Computed values

| Compound | Space group | Case | Functional | Remark | Result |
|---|---|---|---|---|---|
| Pt4S5Te3 | Pm | neutral S interstitial, 24-atom cell | DFT (r2SCAN) | - | mean density of states in a window of roughly ±0.4 eV centred on EF 0.198 states/eV per atom |
| monoclinic LuSeO3F | P21/m, No. 11 | (010) slab, 6.9-Å-thick slab | PET-OMat-S (machine-learned potential) | - | surface energy per unit area 0.38 J/m² |
| Ta3Sn | Pm-3n | Na substituting for Ta, 1 in 24 | DFT (r2SCAN) | - | mean density of states in a window of roughly ±0.4 eV centred on EF 0.816 states/eV per atom |
| ScRuIn | I4mm | - | DFT (r2SCAN) | - | a 3.363 angstrom; cell length c 9.590 angstrom; volumetric mass density 7.986 g/cc; mean distance to the closest neighbouring atom 2.776 angstrom; minimum interatomic distance 2.741 angstrom |
| tetragonal MnCo5Zn2 | I4/mmm, No. 139 | (100) slab, 8.0-Å-thick slab | SevenNet-l3i5 (machine-learned potential) | - | surface energy per unit area 1.24 J/m² |
| trigonal ordered SnS1.25Te0.75 | P3m1, No. 156 | - | DFT (LDA) | - | mean density of states in a window of roughly ±0.4 eV centred on EF 0.297 states/eV per atom |
| tetragonal VPd5As | P4/mmm, No. 123 | Ag_Pd (11-fold site), 1-in-20 replacement | DFT (r2SCAN) | - | mean density of states in a window of roughly ±0.4 eV centred on EF 0.524 states/eV per atom; spin polarization around the Fermi energy 53.58 %; net μ_spin per cell 8.925 μB; largest local spin magnetic moment μ_spin 2.173 μB |
| θ-Al2O3 | C2/m, No. 12 | Ge_O (site 2 of 3), 1-in-36 replacement | DFT (r2SCAN) | - | substitutional energy 12.63 eV |
| hexagonal YGaO3 | P63cm | Hf substituting for Y (site 1 of 2), 1 in 6 | DFT (r2SCAN) | - | a 6.016 angstrom; cell length c 11.68 angstrom; doped-site bond distance d_avg, averaged over the 7 nearest neighbours 2.158 angstrom; volume change per atom -0.686 % |
| NbVMo2B4 | Amm2 | (010) surface, 7.9 Å film | r2SCAN+SOC | - | work function φ 4.23 eV |
| tetragonal Nd2Fe2O3Se2 | I4/mmm, No. 139 | - | DFT (r2SCAN) | doubtful: the cell isn't fully relaxed | mean atomic volume 16.6 A^3/atom |
| rhombohedral CoNi2Cu | R-3m, No. 166 | - | r2SCAN+rVV10 | - | mean density of states in a window of roughly ±0.2 eV centred on EF 0.842 states/eV per atom; mean Fermi velocity ⟨vF⟩ 3.979 10⁵ m/s; spin polarization around the Fermi energy -65.85 %; largest local spin magnetic moment μ_spin 1.974 μB |